| Formula | Space group | Case | Functional | N(E) within ~0.2 eV of E$_F$ [states/eV per atom] |
|---|---|---|---|---|
| trigonal Si$_2$CGe | P3m1, trigonal | (11-20)-oriented surface, 5.1 Å slab | PBEsol | 0.433 |